Calculated properties

Molybdenum on the vanadium site in α-Sr2VO4 in I4/mmm, tetragonal (sublattice concentration 1/5) was studied in HSE06 hybrid DFT (remark: doubtful: the cell isn't fully relaxed), where its density of electronic states g(E) within roughly 0.4 eV on either side of the Fermi level equals 0.053 states/eV per atom, its spin polarization ratio near the Fermi energy equals 96.45 %, its net spin magnetization integrated over the cell equals 6 μ_B and its largest atomic spin magnetic moment equals 1.060 μ_B.
Within r2SCAN+SOC, WPtAu in P4/nmm is found to have a density of electronic states g(E) within roughly 0.2 eV on either side of the Fermi level of 0.447 states/eV per atom.
The (0 0 1) surface plane of monoclinic HgPb2Br4 in C2/m, monoclinic (thickness t = 14.4 Å) was studied in HSE12s, where its ionisation energy equals 6.9 eV.
Zn substituting for Li (site 2 of 2) in CsLi2YBr6 in P1 (1 in 6) was studied in GGA-PBEsol, where its net spin magnetization integrated over the cell equals 1 μ_B and its largest atomic spin magnetic moment equals 0.336 μ_B.
Within HSE06 hybrid DFT, the (11-20) surface of CsGaBiH in P3m1 (9.1 Å film) is found to have a theoretical energy band gap of 1.7 eV.
Within HSE06 hybrid DFT, monoclinic Ca2GeS4 in P21, monoclinic is found to have a theoretical widest band gap in the vicinity of the Fermi level of 3.549 eV and a theoretical occupied-unoccupied gap of 3.549 eV.
Within HSE06 hybrid DFT, the (1 0 0) surface plane of tetragonal Pd7In in I4/mmm, tetragonal (thickness t = 5.9 Å) is found to have a theoretical energy band gap of 0.0 eV.
Within GGA-PBEsol, the (10-10) surface plane of hexagonal RhPdAs in P-62m, hexagonal (thickness t = 22.3 Å) is found to have an E_vac − EF of 4.8 eV.
A neutral tin-on-platinum antisite (12-fold site) in tetragonal Pt5AlSn in P4/mmm, tetragonal (28-atom supercell) was studied in HSE06 hybrid DFT, where its density of electronic states g(E) within roughly 0.4 eV on either side of the Fermi level equals 0.189 states/eV per atom.
A neutral vanadium vacancy defect in hexagonal ScV2B6 in P6/mmm, hexagonal (27-atom supercell, referenced to the pure elements) was studied in HSE06 hybrid DFT (remark: doubtful: it includes the strain energy of another functional's geometry), where its ΔEf equals 3.9 eV.
Within vdW-DF-C09, the (11-20) surface of LiBaAlF6 in P312 (10.3 Å film) is found to have a theoretical min. direct gap of 6.153 eV.
Within SevenNet-l3i5 (machine-learned potential), oxygen on the fluorine site in cubic Cs4HF3 in Pm-3m, cubic (sublattice concentration 1/12) is found to have a ΔE_sub of 3.7 eV.
rhombohedral KLi2As in R-3m, rhombohedral was studied in PET-OMat-S (machine-learned potential), where its volume equals 24 A^3/atom.
Within rVV10, a sheet of PtTe2 in C2/m (3 layers) is found to have a ⟨dNN⟩ of 2.740 Å, a z_max − z_min of the atomic positions of 14.89 Å and a mean interlayer distance of 6.007 Å.
Zr substituting for Mo in α-MoO3 in Pnma (25% Zr) was studied in r2SCAN meta-GGA, where its theoretical widest band gap in the vicinity of the Fermi level equals 0.859 eV and its theoretical occupied-unoccupied gap equals 0.859 eV. As measured, undoped MoO3 (Pnma) has an optical gap of 3.05 eV (approximate).
trigonal PtNi2Cu3 in P3m1, trigonal was studied in PBEsol+DMFT, where its highest long-lived on-site d-electron moment in the paramagnetic (PM) phase equals 0.394 μ_B, its max. instantaneous d moment equals 1.034 μ_B and its effective mass enhancement equals 2.138.